{"compound": "In4NP2As", "space_group": "Pmm2", "method": "DFT-r2SCAN", "formation energy [eV/atom]": -0.19}
{"compound": "BeCd2S4Zn", "space_group": "P-42m, No. 111", "method": "r2SCAN+D4", "formation energy [eV/atom]": -0.96}
{"compound": "CHfNTi", "space_group": "P4mm, No. 99", "method": "DFT (LDA)", "remark": "doubtful: it includes the strain energy of another functional's geometry", "formation energy [eV/atom]": -1.55}
{"compound": "Li5Pd", "space_group": "P-62m, No. 189", "method": "SCAN+rVV10", "formation energy [eV/atom]": -0.21}